Au2 Ba4 Bi1 Sb1 (No. 123)
functional: r2SCAN+rVV10
ρ: 7.56 g/cc
decomposition energy (negative if stable): 19 meV atom⁻¹
crystal binding energy relative to isolated atoms: 3.80 eV atom⁻¹

Al1 Ge1 Mn3 Y1 (No. 187)
functional: DFT-r2SCAN
G-modulus: 64 GPa
E: 151 GPa